DFT results

V₄W [R-3m], (10-11)-oriented surface, film thickness 10.6 Å by DFT (LDA) -> electron work function 3.98 eV
TiCu₈ [I4/mmm], (110)-oriented surface, film thickness 10.9 Å by DFT-r2SCAN -> electron work function 4.47 eV
SrCuCrAs₂ [I-4m2], (100)-oriented surface, film thickness 4.0 Å by DFT-r2SCAN -> electron work function 4.26 eV
TaNbGe [Pnma], (001)-oriented surface, film thickness 4.2 Å by rev-vdW-DF2 -> electron work function 4.55 eV
HfTiNbSn, (110)-oriented film, about 12 Å thick, with lead in place of the outermost tin by DFT-PBEsol -> electron work function 4.41 eV
CaPdBi [Pnma], (100)-oriented surface, film thickness 14.8 Å by BEEF-vdW -> electron work function 4.10 eV
MoVC₂ [P-3m1], (10-10)-oriented surface, film thickness 9.9 Å by DFT-PBEsol -> electron work function 4.65 eV
Ba5AgZn4 [P4/mmm], (101) surface, 11.8 Å film by DFT-HSE06 -> electron work function 2.70 eV
FePt₄Pd, (101)-oriented film, about 11 Å thick, with nickel in place of the outermost platinum by DFT-PBEsol -> electron work function 4.77 eV
ScIrCoGa [F-43m], (110)-oriented surface, film thickness 10.7 Å by DFT-r2SCAN (remark: doubtful) -> electron work function 4.16 eV
Cu₄Al [P2₁/m], (001)-oriented surface, film thickness 12.7 Å by DFT-HSE06 -> electron work function 4.31 eV
V₂Pt₃Zn [P4/mmm], (110)-oriented surface, film thickness 3.8 Å by DFT-PBEsol -> electron work function 4.89 eV
W₂CoPt [I4/mmm], (100)-oriented surface, film thickness 9.4 Å by DFT-PBEsol -> electron work function 4.66 eV
YZr₅N₆ [C2/m], (010)-oriented surface, film thickness 14.6 Å by DFT-PBEsol -> electron work function 2.80 eV
MgPd5Ag4 [P4/mmm], (101) surface, 6.2 Å film by r2SCAN+rVV10 -> electron work function 4.45 eV
TiRh₂Al₃ [P4/mmm], (110)-oriented surface, film thickness 6.2 Å by DFT-PBEsol -> electron work function 4.54 eV
BaSrPtSi, (11-20)-oriented film, roughly 11 angstroms thick, using the ordered phase's crystallographic axes, outermost barium atoms replaced by calcium by DFT-PBEsol -> electron work function 3.07 eV
Mg₄IrRhGe₂ [P-6m2], (11-20)-oriented surface, film thickness 10.7 Å by DFT-HSE06 -> electron work function 4.27 eV
TiNi₃Zn₂ [P4/mmm], (110)-oriented surface, film thickness 7.7 Å by DFT (LDA) -> electron work function 4.02 eV
Ti4Mo [I4/m], (100) surface, 3.6 Å film by r2SCAN+rVV10 -> electron work function 3.71 eV
MgScCu2Ga2 [P-3m1], (11-20) surface, 8.5 Å film by DFT-r2SCAN -> electron work function 4.19 eV
CaCu₂Al, (11-20)-oriented film, about 10 Å thick, with tin in place of the outermost aluminum by HSEsol -> electron work function 4.04 eV
Sr2Ca2SbBiO [I4mm], (100) surface, 11.9 Å film by r2SCAN+rVV10 -> electron work function 3.21 eV
La₃Pt₃P₂ [Cmcm], (001)-oriented surface, film thickness 7.7 Å by DFT-HSE06 -> electron work function 3.81 eV